Computed values

We ran hybrid DFT (HSE06) on the Lu$_\text{Hf}$–Si$_\text{Hf}$ complex in m-HfO$_2$ (charge 0, spin 1/2, about C1 symmetry, nucleus: O with 3 Hf at 2.05 to 2.12 Å, 2.72 Å from the atom with the most spin) (remark: a lower, rearranged state exists) and found that its ¹⁷O A-tensor eigenvalue of smallest magnitude is -0.80 MHz, its intermediate-magnitude principal value of the ¹⁷O hyperfine tensor is -0.91 MHz, its oxygen-17 hyperfine interaction tensor eigenvalue farthest from zero is -9.06 MHz and its core correction A$_{1c}$ to the ¹⁷O Fermi-contact hyperfine coupling is 2.09 MHz. When Ag on Al's site in alpha-Al2O3 (R-3c) (charge 0, spin 1, about C3 symmetry, nucleus: O with 4 Al at 1.84 to 2.00 Å, 4.2 Å from the atom with the most spin, mean of 3 alike) is calculated with hybrid DFT (HSE06), the ¹⁷O A-tensor eigenvalue of smallest magnitude is -1.45 MHz, the intermediate-magnitude principal value of the ¹⁷O hyperfine tensor is -1.55 MHz, the oxygen-17 hyperfine interaction tensor eigenvalue farthest from zero is -4.84 MHz and the core correction A$_{1c}$ to the ¹⁷O Fermi-contact hyperfine coupling is 0.81 MHz.